DFT results

MACE-MPA-0 (machine-learned potential) gives Mg₂YPt₂ (space group I4/mmm, No. 139) a volume of 20.2 Å³ per atom.
hybrid DFT (HSE06) gives Mg3Cd2HgTe6 (space group P3m1) a volume of 34.5 Å³ per atom.
SevenNet-l3i5 (machine-learned potential) predicts that Cs2SrCaAs2 (space group P-4m2) has a volume of 40.9 Å³ per atom.
DFT (r2SCAN) predicts that Ag₅Al (space group P4/mmm, No. 123) has a volume of 16.9 Å³ per atom.
DFT (r2SCAN) gives NaTl₃Br₄ (space group Cmmm, No. 65) (uniaxial [010] strain of +1%) a volume of 35.0 Å³ per atom.
PET-OMat-S (machine-learned potential) gives LaSH (space group P6̄m2, No. 187) a volume of 18.4 Å³ per atom.
DFT-PBEsol gives CdCl₃ (space group C2, No. 5) (remark: doubtful) a volume of 32.0 Å³ per atom.
DFT (r2SCAN) gives Ca2N2F (space group C2/c) (-2% biaxial strain in the (001) plane) a volume of 14.3 Å³ per atom.
SOGGA11 predicts that NiSnP (space group F4̄3m, No. 216) has a volume of 18.2 Å³ per atom.
DFT (r2SCAN) predicts that ordered ZnSe₀.₅Te₀.₅ (space group P3m1, No. 156) has a volume of 25.6 Å³ per atom.
DFT (r2SCAN) predicts that HfZrMoAu (space group P4mm) has a volume of 19.0 Å³ per atom.
PET-OMat-S (machine-learned potential) predicts that Nb₃V₃Al₂ (space group I4mm, No. 107) has a volume of 15.9 Å³ per atom.